First-principles data

MgAgCu2(100) surface [I-4m2], film 5.8 angstroms in thickness by LDA (remark: doubtful: it includes the strain energy of another functional's geometry) => surface energy σ 1.43 J/m2
LaPdNiGe2(100) surface [P4/nmm], film 4.2 angstroms in thickness by SevenNet-l3i5 (machine-learned potential) => surface energy σ 0.93 J/m2
Sc5Ag4Zn(110) surface [P4/mmm], film 4.8 angstroms in thickness by HSE06 (remark: doubtful: it includes the strain energy of another functional's geometry) => surface energy σ 1.28 J/m2
ScCuGe(10-10) surface [P-62m], film 5.6 angstroms in thickness by r2SCAN+SOC (remark: doubtful: it includes the strain energy of another functional's geometry) => surface energy σ 1.83 J/m2
GeSiO4 [Cmmm], (010) surface, 6.1 Å film by r²SCAN => surface energy σ 1.00 J/m2
Ti5TaIn4(101) surface [P4/mmm], film 11.7 angstroms in thickness by r²SCAN => surface energy σ 1.73 J/m2
Ca2Mg3Zn(10-10) surface [P6_3/mmc], film 15.9 angstroms in thickness by OFR2 (remark: doubtful: it includes the strain energy of another functional's geometry) => surface energy σ 0.73 J/m2
Au2CuSn4(110) surface [C2/m], film 11.6 angstroms in thickness by PBEsol => surface energy σ 0.81 J/m2
MgOsO4 [Cmmm], (010) surface, 13.0 Å film by r2SCAN+D3(BJ) => surface energy σ 1.02 J/m2
RuNiAl(001) surface [Cmcm], film 9.4 angstroms in thickness by PBEsol => surface energy σ 2.32 J/m2
CoPS(110) surface [Pmn2_1], film 13.3 angstroms in thickness by HSE06 (remark: doubtful: it includes the strain energy of another functional's geometry) => surface energy σ 1.15 J/m2
CdGeN2(110) surface [I-42d], film 6.9 angstroms in thickness by PET-OMat-S (machine-learned potential) => surface energy σ 1.36 J/m2
BaAuIn2Ge(100) surface [I4mm], film 9.3 angstroms in thickness by HSEsol (remark: doubtful: it includes the strain energy of another functional's geometry) => surface energy σ 0.79 J/m2
RbKPtTe2(100) surface [Imm2], film 4.0 angstroms in thickness by r²SCAN => surface energy σ 0.52 J/m2
MgBe2N2 [P-3m1], (10-11) surface, 11.4 Å film by r²SCAN => surface energy σ 1.22 J/m2
rock-salt LiI(110) surface, film 10.5 angstroms in thickness by r2SCAN+rVV10 => surface energy σ 0.32 J/m2
MgSc2N [P63/mmc], (10-10) surface, 13.9 Å film by PET-OMAD-S (machine-learned potential) => surface energy σ 1.35 J/m2
PdPtGe [P4/nmm], (100) surface, 5.7 Å film by HSE06 (remark: doubtful: it includes the strain energy of another functional's geometry) => surface energy σ 1.40 J/m2
HgZn3STe3(11-20) surface [P3m1], film 10.6 angstroms in thickness by HSE06 (remark: doubtful: it includes the strain energy of another functional's geometry) => surface energy σ 0.07 J/m2
Ti2Fe3Sb2(11-20) surface [R3m], film 8.3 angstroms in thickness by r2SCAN+rVV10 (remark: doubtful: it includes the strain energy of another functional's geometry) => surface energy σ 2.23 J/m2
Pt2Cu(0001) surface [P6_3/mmc], film 13.2 angstroms in thickness by PET-OMat-S (machine-learned potential) => surface energy σ 0.97 J/m2
CoAu3Cu2Sn6(100) surface [C2/m], film 19.4 angstroms in thickness by HISS (remark: doubtful: it includes the strain energy of another functional's geometry) => surface energy σ 0.94 J/m2
LaAu2(110) surface [Imma], film 9.8 angstroms in thickness by HSE12s (remark: doubtful: it includes the strain energy of another functional's geometry) => surface energy σ 0.96 J/m2
Rb3O4F [I4/mmm], (100) surface, 10.1 Å film by HSE06 (remark: doubtful: it includes the strain energy of another functional's geometry) => surface energy σ 0.13 J/m2
Rb3AuI2 [I4/mmm], (100) surface, 7.6 Å film by PBEsol => surface energy σ 0.18 J/m2
AuAsO4(100) surface [I-4], film 6.0 angstroms in thickness by PBEsol+D3(BJ) (remark: doubtful: it includes the strain energy of another functional's geometry) => surface energy σ 0.50 J/m2
HfV2O6 [C2/m], (110) surface, 12.9 Å film by HISS (remark: doubtful: it includes the strain energy of another functional's geometry) => surface energy σ 1.04 J/m2
BaZnO2 [Pna21], (110) surface, 9.6 Å film by r²SCAN => surface energy σ 0.69 J/m2
Ta2WC3 [I4/mmm], (001) surface, 13.2 Å film by HSE06 (remark: doubtful: it includes the strain energy of another functional's geometry) => surface energy σ 1.38 J/m2
In3AlO6(11-20) surface [P-6m2], film 6.8 angstroms in thickness by vdW-DF3-opt2 (remark: doubtful: it includes the strain energy of another functional's geometry) => surface energy σ 1.14 J/m2
ZrCuGe(001) surface [P4/nmm], film 6.7 angstroms in thickness by BEEF-vdW (remark: doubtful: it includes the strain energy of another functional's geometry) => surface energy σ 1.96 J/m2
PtAu3 [R-3m], (11-20) surface, 4.3 Å film by EAM (force field) => surface energy σ 0.75 J/m2